Simulation summary

Fe–In pair (neutral atoms, isolated), lowest state found, E(AB) − E(A) − E(B) by scalar-relativistic CCSD(T) (remark: not checked against measurements) => E_int at R = 0.8 Å 366.1 eV, E_int at R = 0.9 Å 234.8 eV, E_int at R = 1 Å 152.9 eV, E_int at R = 1.1 Å 100.7 eV, E_int at R = 1.8 Å 4.777 eV, E_int at R = 2 Å 1.454 eV
aqueous Si-O scission with HF₂⁻ as the etching species (SiF₃-OSiF₃ cluster for SiO₂), extra explicit waters: 3, etchant: 1 M, mechanism: associative by LC-ωPBE-D3(BJ)/SMD//B3LYP-D4 (remark: this method missed its lab check) => Gibbs free energy of the reactant complex relative to the separated reactants at 25 °C 13.4 kJ/mol, free energy of intermediate 1 (adduct) at 25 °C with respect to the separated reactants -19.6 kJ/mol, Gibbs energy at 25 °C of the 2nd TS (Si–F bond formation, 4 hydrogen transfers) minus that of the separated reactants 2.5 kJ/mol, ΔG(IM2) relative to isolated reactants (adduct, T = 25 °C) -46.9 kJ/mol, Gibbs free energy change from the isolated reactants to transition state 3 (silicon–oxygen bond scission) at 25 °C -19.6 kJ/mol, Gibbs free energy of the third intermediate (adduct) relative to the separated reactants at 25 °C -32.8 kJ/mol
zinc-blende-type GaN alloyed with Gd at a cation fraction of 50%, cell and ions relaxed to zero stress, single Ga₂₄Gd₂₄N₄₈ SQS cell by PBEsol (remark: not checked against measurements) => energy difference from the wurtzite phase, E − E_wurtzite 114.5 meV per formula unit
freestanding anatase (I41/amd) TiO₂ (100) slab with 12 cation layers, clean surface by r²SCAN+rVV10 (remark: not checked against measurements) => surface stress component parallel to the 3.77 Å lattice vector (positive = tensile) 2.57 N/m, tension-positive surface stress at right angles to the cell's 3.77 Å side 1.26 N/m, absolute value of the shear surface stress τxy with x parallel to the 3.77 Å lattice vector 0.00 N/m
bare amorphous HfO₂ substrate, reaction MoCl5 → MoCl4* + Cl* at a full inhibitor layer of aniline (bound by aniline → C6H6N* + H*; 1.7 per nm²), less one molecule per cell,, 1.19 nm² supercell, gas pressure 10 Pa by transition-state theory on rev-vdW-DF2//r²SCAN+rVV10 (remark: not checked against measurements; its electronic state is in doubt; one patch of a glass that a learned potential made; the reference layer relaxed to a lower form; with estimated vibrations) => log10 of the rate constant from the adsorbed state in s⁻¹ at 400 °C 9.3
gaseous ZnH(SiMe3), name: hydrido(trimethylsilyl)zinc by binary-encounter-Bethe (BEB) theory on Hartree-Fock orbitals with an ωB97M-V threshold (remark: not checked against measurements) => total electron ionization (EI) cross-section maximum 15.7 Å², peak position of the electron-impact ionization cross section 70 eV
CdF2(111), reaction Cd(hfac)* + F* + Hhfac(g) → Cd(hfac)2* + HF(g) at a top Cd atom (originally bonded to 7 F), 1.50 nm² cell by RPBE//r²SCAN+rVV10 (remark: not checked against measurements) => reaction energy ΔE for taking up the ligand 1.65 eV
HCl/α-Al₂O₃(0001) adsorption system (10.2 molecules nm⁻², initially clean surface), 1.37 nm² surface cell by r²SCAN+rVV10 (remark: a rebuilt layer, which a real surface needn't reach; from a provisional projection) => mean ICOHP for H-O pairs where the added H binds to 1 O -9.16 eV, ICOBI bond index of the H–O bonds, averaged over added H with O coordination number 1 0.75
the reaction AlI3* + ScBr3* → AlBrI3* + ScBr2* on Al/Sc-terminated Al3Sc(111) by rev-vdW-DF2 (remark: this method puts whole depositions too far uphill) => reaction energy with each species adsorbed separately 1.55 eV
XeF₂ adsorbed on the chlorine-terminated Si₀.₅Ge₀.₅(100) surface with a (2×1) dimer reconstruction and a single Cl on each dimer atom, associative (non-dissociative) adsorption at 0.82 nm⁻² by r²SCAN+rVV10 (remark: one random arrangement of the alloy; at best metastable, as a reacted form is lower in r2SCAN+rVV10) => net atoms-in-molecules (Bader) charge on the adsorbate -0.03 e, E_vac(after adsorption) − E_vac(before adsorption) -0.10 eV
TiN(111) with a full layer of O in place of the next N layer, with adsorbed TiCl₄, associative (non-dissociative) adsorption at 1.08 nm⁻² by r²SCAN+rVV10 in VASP (remark: not checked against measurements; an idealized termination) => ΔE_ads (negative means binding) -0.46 eV
amorphous indium gallium zinc oxide with an atomic ratio of In:Ga:Zn = 4:2:3, O atom (bonded to 1 In, 1 Ga and 1 Zn; 2.51 Å from the defect) at an O vacancy (charge +2; the missing O was bonded to 2 In, 1 Ga and 1 Zn; nearest metals Zn at 1.8 Å, Ga at 2.5 Å, In at 2.6 Å, In at 2.7 Å and Zn at 3.5 Å) by r²SCAN (remark: such values missed their lab check; a learned potential made the glass; the structure isn't a minimum in HSE06) => ¹⁷O C_Q 4.36 MHz, ηQ 0.68
ScAl7N8 in Cm, Ta on Al's site, an ordered alloy, on the 2a site with 4 N neighbours at a mean 1.91 Å by HSE06 => highest thermodynamically stable charge state 2 e
W-site Hf in free-standing 2H-WS₂ single layer by rev-vdW-DF2 (remark: not checked against measurements) => E_f(q = 0), μ_Hf = μ(hcp Hf), μ_W = μ(bcc W) -0.35 eV
Ni₉LaSi₂ in I4₁/amd, relaxed using the r2SCAN functional by PBEsol + Boltzmann transport with a constant mean free path (remark: not checked against measurements) => transverse orbital magnetoresistance Δρ/ρ at Bλ = 100 T nm (averaged over three axes) 3.2 %, transverse orbital magnetoresistance Δρ/ρ at Bλ = 1000 T nm (averaged over three axes) 63 %, longitudinal orbital magnetoresistance Δρ/ρ at Bℓ = 100 T nm, averaged over three axes 1.2 %, longitudinal orbital magnetoresistance Δρ/ρ at Bℓ = 1000 T nm, averaged over three axes 17 %
non-crystalline MgSiO₃, reaction Mg-O + H2O → Mg-OH + H-O of one molecule with one Mg-O bond, attack at Mg in 6-fold O coordination, breaking a typical 2.35 Å bond to O, which has 1 Si and 3 Mg nearest neighbors and bond angles of 79°, 113° and 126° with that bond by PBE0-D3(BJ) on r²SCAN+rVV10 geometries (remark: the same calculation in r2SCAN+rVV10 missed its lab check on reaction energies; a learned potential made the glass; other bonds change too; the search is unsure in glasses with a metal; the molecule falls apart with no barrier) => reaction energy ΔE referenced to the isolated molecule and the bare glass, negative if favorable 0.27 eV
amorphous InGaZnO4 (cooled at 3 K/ps), O atom (bonded to 2 Ga and 1 Zn at 1.85 to 1.93 Å), defect-free, quenched sample 7 by LAK on r²SCAN geometries (remark: such values missed their lab check; a learned potential made the glass) => ¹⁷O C_Q 3.56 MHz
SiH3OC(CH3)(CHC(CH3)(O)) adsorbed on Ru(10-11) by detailed balance with unit sticking on rev-vdW-DF2 (remark: this method missed its lab check on binding energies; a lower, chelated state may have been missed; some starts fell apart, so it may be short-lived) => lg(k_des/s⁻¹) at T = 200 °C 5.8, lg(k_des/s⁻¹) at T = 300 °C 7.8, lg(k_des/s⁻¹) at T = 400 °C 9.2
ThSi2-type yttrium disilicide, relaxed using the r2SCAN functional by r²SCAN + spin-orbit coupling + Boltzmann transport with a constant mean free path (remark: the same calculation in r2SCAN missed its lab check) => Hall carrier density at 295 K from the absolute value of the average Hall coefficient 2.97 ×10²² cm⁻³, μH(295 K) per nm of mean free path 1.70 cm² V⁻¹ s⁻¹
NF3 adsorbed on α-cristobalite SiO2(101) with 2.4 OSiMe3 and 2.4 OH per nm², coverage 0.61 per nm², intact by r²SCAN+rVV10 (remark: one of several forms of this termination; at best metastable, as a reacted form is lower in r2SCAN+rVV10) => net atoms-in-molecules (Bader) charge on the adsorbate -0.03 e, E_vac(after adsorption) − E_vac(before adsorption) 0.04 eV
4H-carborundum in P6₃mc, O incorporated on the C sublattice adjacent to a vacancy on the C sublattice, 4H polytype, charge +1, spin 1/2, on the hexagonal site of C and the quasi-cubic site of C, about Cs symmetry, nucleus: Si with 4 C at 1.88 to 1.93 Å, 3.12 Å from the atom with the most spin, mean of 2 alike by HSE06 (remark: rough, as it's sensitive to the k-mesh; the isotropic part lacks core polarization) => weakest principal silicon-29 hyperfine coupling -5.45 MHz, intermediate-magnitude principal value of the ²⁹Si hyperfine tensor -5.52 MHz, largest-magnitude principal value of the ²⁹Si hyperfine tensor -8.58 MHz
Pca2_1 ZrO₂ (110) slab in vacuum (16 cation layers), uncapped clean surfaces, c-axis polar by r²SCAN+rVV10 (remark: not checked against measurements) => mean interplanar spacing of cation planes 7 and 8 over both film surfaces, indexed from each surface inwards 1.596 Å, mean interplanar spacing of cation planes 8 and 9 over both film surfaces, indexed from each surface inwards 2.053 Å
elemental silicon (Si) in Fd3̄m, interstitial Ar at the (111) extrinsic stacking fault, q = 0, with respect to the lowest-energy site in the bulk by r²SCAN (VASP) (remark: not checked against measurements) => site energy at 0.4 Å from the fault center with 4 Si neighbors 0.032 eV, site energy at 1.3 Å from the fault center with 1 Si neighbors -0.072 eV, site energy at 3.1 Å from the fault center with 6 Si neighbors -1.728 eV, site energy at 13.0 Å from the fault center with 4 Si neighbors 0.001 eV, site energy at 14.6 Å from the fault center with 1 Si neighbors 0.228 eV
step from cyclo[C(CH)CHCHCHCH]* and O* (initial state) to cyclo[C(C)CHCHCHCH]* and OH* (final state) on the Ir(111) facet by optB88-vdW//rev-vdW-DF2 (remark: not checked against measurements) => reaction energy with each species adsorbed separately 0.33 eV